DFT results

crystal, space group, case, theory, remark, work function [eV], lab value
Ta4MoC4, I4/m, "(100) surface, 13.8 Å film", HSE06, -, 3.56, -
Ag₅SnSe₆(0 1 0) surface, "C2/m, No. 12", 17.3 Å film, HSE06, -, 5.26, -
HfTi₂VSe₈, -, "phosphorus-for-selenium substitution (next to 1 Hf and 2 Ti) in a sheet, 1 in 16", HSE06, doubtful: this k-mesh is coarse for a metal, 5.99, -
TaNbC, P3m1, "(11-20) surface, 4.7 Å film", GGA-PBEsol, -, 3.57, -
Y4SiSe3, I4/mmm, "(100) surface, 14.3 Å film", GGA-PBEsol, -, 3.04, -
BaCa₂Sn(0 0 1) surface, "Cmcm, No. 63", 4.5 Å film, rev-vdW-DF2, -, 2.50, -
InSn2Te4, I-42d, "(110) surface, 3.7 Å film", r²SCAN, -, 5.31, -
La₆AlSb₂(101̄0) surface, "P6̄2m, No. 189", 22.0 Å film, rMS-RPBEl, -, 2.56, -
CoTe, "P4/nmm, No. 129", "sheet, 3 layers", TASK, -, 3.89, -
Cu3Ti-type Cu₃Sn(0 0 1) surface, -, 9.6 Å film, vdW-DF2, -, 4.58, -
C40 VSi₂(112̄0) surface, "P6₂22, No. 180", 9.8 Å film, r²SCAN+D3(BJ), -, 4.32, VSi2 (P6222): work function = 3.2 eV (298 K)
Ti₂NbRu₃(1 0 1) surface, "P4/mmm, No. 123", 8.7 Å film, optB88-vdW, -, 4.04, -
Na₃CrO₄(1 0 0) surface, "I4̄2m, No. 121", 12.5 Å film, GGA-PBEsol, -, 2.98, -
VPd2Au, R3m, "(11-20) surface, 4.1 Å film", GGA-PBEsol, -, 4.73, -
Hf3SSe2Te3, R3, "sheet, 2 layers", LDA, -, 5.02, -
ScPt₂Zn₂Ga₂(0001) surface, "R3̄m, No. 166", 13.8 Å film, LDA, -, 4.12, -
VMo₂, -, "(010) film, about 11 Å thick ({110} on the underlying cubic axes), with Cr for the outermost V", r²SCAN, -, 4.55, -
Sc₈AgGa₂(1 1 0) surface, "C2/m, No. 12", 4.4 Å film, HSE12, -, 3.12, -
Sc₃Zr₂N₄(101̄1) surface, "R3̄m, No. 166", 5.5 Å film, HSE06, -, 3.52, -
RbIrTe₂(112̄0) surface, "R3̄m, No. 166", 4.1 Å film, r²SCAN, doubtful, 3.44, -
Pd5Sn, R32, "(10-10) surface, 5.5 Å film", HSE06, -, 4.86, -
CaYIr₂Ga(0 1 0) surface, "Imm2, No. 44", 8.6 Å film, GGA-PBEsol, -, 3.59, -
Hf5Zn, Cmmm, "(010) surface, 12.9 Å film", r²SCAN+SOC, -, 3.88, -
LaYAgCu(1 1 0) surface, "P4mm, No. 99", 10.0 Å film, r²SCAN, -, 2.96, -